When a substitutional Ge impurity at the Al site (Ge_Al) (site 2 of 3) in GaAl₃O₆ (R3) (1 out of 12) is calculated with PBE+D3, the total spin moment per cell is 1 μB and the largest on-site spin moment is 0.613 μB.
We ran r²SCAN on a (0 1 0) slab of Sc₃In₂GaN₆ (C2/m) (4.8 Å thick film) and found that its WF is 3.93 eV.
We ran r²SCAN on Sn2WCrS8 (Pmm2) and found that its near-Fermi-level density of states (DOS, window half-width ≈ 0.4 eV) is 0.376 states/eV per atom.
We ran r²SCAN on the (100) surface of anhydrite (CaSO4) (Cmcm) (10.5 Å film) and found that its calculated minimum vertical band gap is 6.534 eV.
When a substitutional Pb impurity at the In site (Pb_In) in InGaMgO₄ (R3m) (1 out of 4) is calculated with HSE06 (remark: doubtful: the moment doesn't fit the electron count, so bands are partly filled on this k-mesh), the calculated width of the largest electronic gap close to E_F is 1.830 eV, the calculated gap between the highest occupied and lowest unoccupied levels is 0.000 eV, the total spin moment per cell is 0.501 μB and the largest on-site spin moment is 0.090 μB.
We ran PBE on a (1 1 0) slab of lithium fluoride (Fm3̄m) (12.9 Å thick film) and found that its ionisation energy is 7.20 eV. Experimentally, LiF (Fm-3m) has an ionisation energy of 12.3 eV (approximate; called work function, vacuum level to valence band top).
We ran PBE on a substitutional Nb impurity at the Hf site (Nb_Hf) in HfZrTiN₃ (P3m1) (1 out of 4) and found that its lattice parameter along the a axis is 3.160 angstrom, its unit cell dimension c is 7.696 angstrom, its average nearest-neighbor distance at the 6-coordinate dopant site is 2.256 angstrom and its per-atom volume change ΔV/V_0 is -0.730 %.
When Ag substituting for In in PdIn (Pm-3m) (1 in 16) is calculated with PBEsol, the near-Fermi-level density of states (DOS, window half-width ≈ 0.4 eV) is 0.337 states/eV per atom.
We ran r²SCAN on a (0 0 1) slab of TiCoSi (Pnma) (10.2 Å thick film) and found that its near-Fermi-level density of states (DOS, window half-width ≈ 0.2 eV) is 0.958 states/eV per atom.
We ran MACE-MPA-0+D3(BJ) (machine-learned potential) on a (112̄0) slab of Hg₂ZnS₂Se (P3m1) (8.3 Å thick film) and found that its surface energy per unit area is 0.31 J/m2.
We ran HSE06 on a (112̄0) slab of In₂PAs (R3m) (8.6 Å thick film) and found that its conduction band minimum below the vacuum level is 3.82 eV.
We ran PBE on caesium magnesium bromide (R3̄m) (remark: doubtful: it includes the strain energy of another functional's geometry) and found that its enthalpy of formation is -1.74 eV atom⁻¹.
We ran PBEsol on Sn substituting for Ga (next to 4 P) in Ga2Al3NP4 (Cm) (1 in 6) and found that its lattice parameter along the a axis is 12.33 angstrom, its lattice parameter b is 3.725 angstrom, its unit cell dimension c is 9.157 angstrom, its average nearest-neighbor distance at the 4-coordinate dopant site is 2.477 angstrom and its per-atom volume change ΔV/V_0 is 1.470 %.
We ran r²SCAN on a (1 1 0) slab of fluorite-type scandium(II) hydride (6.7 Å thick film) and found that its surface energy per unit area is 1.34 J/m2.
We ran PBE on a (1 0 0) slab of Cd₃Se₂S (Imm2) (8.6 Å thick film) and found that its conduction band minimum below the vacuum level is 4.38 eV.
We ran LDA on a neutral missing Ti atom (V_Ti) (site 1 of 2) in KLaTi₂O₆ (Cm) (calculated in a cell of 30 atoms) and found that its total spin moment per cell is 3.999 μB and its largest on-site spin moment is 0.610 μB.